Calculated properties

* Ca3Ir2B (calcium iridium boride) [No. 15], neutral calcium-on-iridium antisite, 24-atom cell: r2SCAN+SOC density of states N(E) averaged over approximately EF ± 0.4 eV 0.468 states/eV per atom
* D019 Fe3Ge [No. 194], substitutional lead impurity at the germanium site, 25% Pb: r²SCAN density of states N(E) averaged over approximately EF ± 0.4 eV 0.566 states/eV per atom, spin polarization ratio near the Fermi energy -31.76 %, net spin magnetization integrated over the cell 31.14 μB, largest on-site spin moment 2.712 μB
* Cs4CaF5 (cesium calcium fluoride) [No. 87], neutral vacant fluorine site (next to 2 Ca), 30-atom cell: r²SCAN density of states N(E) averaged over approximately EF ± 0.4 eV 0.218 states/eV per atom
* Ti4MoC5 (titanium molybdenum carbide) [No. 166], substitutional nitrogen impurity at the carbon site (site 1 of 3), 1 in 20: HSE12s density of states N(E) averaged over approximately EF ± 0.4 eV 0.203 states/eV per atom
* WSnS2Te2 [No. 8], substitutional arsenic impurity at the tellurium site (9-fold site), 1 in 12: rVV10 density of states N(E) averaged over approximately EF ± 0.4 eV 0.452 states/eV per atom
* La-Cu-In compound LaCu10In [No. 47]: r2SCAN+SOC density of states N(E) averaged over approximately EF ± 0.4 eV 0.389 states/eV per atom
* Zr3TiWSi3 (zirconium titanium tungsten silicide) [No. 188], substitutional hafnium impurity at the titanium site, 1 in 4: HSE density of states N(E) averaged over approximately EF ± 0.4 eV 0.456 states/eV per atom
* Ca2Zn3Ga4Si (calcium zinc gallium silicide) [No. 21], substitutional cadmium impurity at the gallium site (site 3 of 3), 1 in 12: HISS density of states N(E) averaged over approximately EF ± 0.4 eV 0.193 states/eV per atom